First-principles data

| formula | symmetry | theory | result |
|---|---|---|---|
| FeGaAlRhO6 | Cm | r2SCAN+U | density 5.45 g/cm³; energy above competing phases 53 meV/atom |
| tribarium tungstate (Ba3WO6) | P21/c | r2SCAN | density 6.77 g/cm³; energy above competing phases 27 meV/atom; cohesive energy 6.01 eV/atom |